DFT results

According to r2SCAN+D4, C4H6N4O3S2 in P-1 ((100)-plane biaxial strain: -0.5%) (remark: doubtful) has a reciprocal of the direction-averaged inverse hole effective mass of 6.037 mₑ. At the DFT-r2SCAN level, Mg3Pb4S3Se4 in R3m shows a reciprocal of the direction-averaged inverse hole effective mass of 0.265 mₑ. According to AK13, AgGa2S3I in Cm (remark: doubtful) has a reciprocal of the direction-averaged inverse hole effective mass of 1.723 mₑ. At the r2SCAN+D3(BJ) level, Br9C7N in Fdd2 (remark: doubtful) shows a reciprocal of the direction-averaged inverse hole effective mass of 5.168 mₑ. According to r2SCAN+D3(BJ)-ATM, hexaiodobenzene (C6I6) in P21/c ((001)-plane biaxial strain: -1.5%) has a reciprocal of the direction-averaged inverse hole effective mass of 1.258 mₑ, an E(ε) − E(0) of 1.001 meV per atom and a ⟨σ∥⟩ (tension positive) of -0.444 GPa. At the TASK level, Be2CuGaTe4 in I-42m shows a reciprocal of the direction-averaged inverse hole effective mass of 0.307 mₑ. According to DFT-r2SCAN, Au2S3SeSiZn in Cm has a reciprocal of the direction-averaged inverse hole effective mass of 0.522 mₑ and a median of the optical transition energies of 5.206 eV. At the DFT-r2SCAN level, CaNaAuGeS4 in C2 (-3% biaxial strain in the (010) plane) shows a reciprocal of the direction-averaged inverse hole effective mass of 0.850 mₑ, an E(ε) − E(0) of 11.45 meV per atom and a ⟨σ∥⟩ (tension positive) of -2.649 GPa.